According to r2SCAN, Ga₂La₂OSc₂ (space group I4/mmm, tetragonal) has a real permittivity ε′ at 633 nm of 2.0 and an imaginary part of the dielectric constant at a wavelength of 633 nm of 15.

At the r2SCAN level, Ca₃Mg₂Zn₂ (space group C2/m, monoclinic) shows a real permittivity ε′ at 633 nm of -14 and an imaginary part of the dielectric constant at a wavelength of 633 nm of 7.1.

At the r2SCAN level, LaNi₂Si₂Y (space group P-3m1, trigonal) shows a real permittivity ε′ at 633 nm of -5.4 and an imaginary part of the dielectric constant at a wavelength of 633 nm of 11.

According to r2SCAN, CaRh₃Sn₂ (space group P6mm, hexagonal) has a real permittivity ε′ at 633 nm of -9.2 and an imaginary part of the dielectric constant at a wavelength of 633 nm of 14.

According to r2SCAN, MgPdRhZr (space group F-43m, cubic) has a real permittivity ε′ at 633 nm of 1.6 and an imaginary part of the dielectric constant at a wavelength of 633 nm of 10.

According to r2SCAN, BaScZn₄ (space group P6/mmm, hexagonal) has a real permittivity ε′ at 633 nm of -2.1 and an imaginary part of the dielectric constant at a wavelength of 633 nm of 14.

According to r2SCAN, O₈Pd₃Sb (space group R-3m, rhombohedral) has a real permittivity ε′ at 633 nm of 9.5 and an imaginary part of the dielectric constant at a wavelength of 633 nm of 0.66.

At the r2SCAN level, MoNbRuV (space group P4mm, tetragonal) shows a real permittivity ε′ at 633 nm of -2.2 and an imaginary part of the dielectric constant at a wavelength of 633 nm of 35.